Computed values

scalar-relativistic PBE0 gives the isolated neutral Cl–Hf diatomic system (lowest-energy state found, with respect to the isolated atoms) (remark: not checked against measurements) an interaction energy ΔE_int at 0.3 Å of 7156.9 eV, an interaction energy ΔE_int at 0.35 Å of 4777.0 eV, an interaction energy ΔE_int at 0.4 Å of 3306.7 eV, an interaction energy ΔE_int at 0.45 Å of 2330.7 eV, an interaction energy ΔE_int at 0.5 Å of 1666.1 eV and an interaction energy ΔE_int at 0.6 Å of 905.9 eV.